Calculated properties

Calculations on In2Al4P5As (P3m1, no. 156) with PBEsol yield a G_Hill of 38.35 GPa, an isotropic Young's modulus in the Voigt–Reuss–Hill (VRH) scheme of 98.72 GPa, a c11 of 132.5 GPa and a c12 of 54.87 GPa.
With MGGAC, we obtain for ordered NbW0.5Mo0.5 (110) (F-43m, no. 216) (6.8 Å film) (remark: doubtful) a N(E) within ~0.2 eV of EF of 0.948 states/eV per atom.